{"formula": "PtCoOSe", "sg": "R3m, #160", "case": "(11-20) facet, 7.7 Å film", "xc": "DFT-PBEsol", "electronic DOS in a window of about ±0.2 eV centered on the Fermi energy [states/eV per atom]": 0.670}
{"formula": "ordered Mg0.25Cd0.75O", "sg": "Cm, #8", "case": "(010) facet, 7.1 Å film", "xc": "PET-MAD-S 1.6 (machine-learned potential)", "specific surface energy [J m⁻²]": 1.00}
{"formula": "HfTiGe2O8", "sg": "Immm, #71", "xc": "DFT-r2SCAN", "lattice parameter along the a axis [Å]": 5.935, "length of lattice vector b [Å]": 6.439, "c lattice constant [Å]": 6.551}
{"formula": "Ni3Ga4", "sg": "C2/m, #12", "case": "(001) facet, 9.1 Å film", "xc": "DFT-PBEsol", "average nearest-neighbour interatomic distance [Å]": 2.375, "extent of the slab's atomic coordinates along the surface normal [Å]": 7.451, "minimum interatomic distance [Å]": 2.349}
{"formula": "HfGeO4", "sg": "I41/a, #88", "case": "(001) facet, 5.3 Å film", "xc": "DFT-PBE", "CBM depth below vacuum [eV]": 4.11}
{"formula": "Bi3Sb3Se4Te5", "sg": "P1, #1", "case": "neutral point defect Bi_Te (next to 1 Bi and 2 Sb), 30-atom cell, from the pure elements", "xc": "r2SCAN+D3(BJ)", "formation energy [eV]": 0.67}
{"formula": "Si6ON7", "sg": "P1, #1", "case": "middle pair", "xc": "r2SCAN+D3(BJ)", "remark": "doubtful: it includes the strain energy of another functional's geometry", "defect–defect interaction energy (negative if attractive) [eV]": -1.014}
{"formula": "hexagonal NiTe", "case": "(11-20) facet, 9.9 Å film", "xc": "DFT-PBEsol", "specific surface energy [J m⁻²]": 0.72}
{"formula": "PaN", "sg": "Fm-3m, #225", "xc": "DFT-r2SCAN", "lattice parameter along the a axis [Å]": 4.945, "observed": "a = 5.047 Å (NaCl type)"}
{"formula": "SiGeCOS", "sg": "Cc, #9", "xc": "DFT-PBE", "remark": "doubtful", "m_h* (harmonic average over directions) [m0]": 2.449}
{"formula": "Hg3Zn2SeTe4", "sg": "R3m, #160", "case": "(11-20) facet, 4.4 Å film", "xc": "r2SCAN+D4", "remark": "doubtful: it includes the strain energy of another functional's geometry", "specific surface energy [J m⁻²]": 0.20}
{"formula": "Li2MnCoAs2", "sg": "P-4m2, #115", "case": "(001) facet, 12.4 Å film", "xc": "PET-OMat-S (machine-learned potential)", "specific surface energy [J m⁻²]": 0.29}
{"formula": "Sb2S3", "sg": "P-3m1, #164", "case": "nanosheet, 1 layer", "xc": "PBE+D3(BJ)", "electron band mass [m0]": 0.16}
{"formula": "InGaAlN3", "sg": "P3m1, #156", "case": "neutral point defect V_N (next to 3 Al and 1 In), 36-atom cell, from the pure elements", "xc": "DFT-PBE", "formation energy [eV]": 3.97}
{"formula": "GeBi2Te4", "sg": "R3m", "case": "sheet, 1 layer", "xc": "DFT (LDA)", "remark": "doubtful", "valence band maximum below the vacuum level [eV]": 5.41}
{"formula": "MoSiC2", "sg": "P-4m2", "xc": "DFT (LDA)", "electronic DOS in a window of about ±0.4 eV centered on the Fermi energy [states/eV per atom]": 0.635}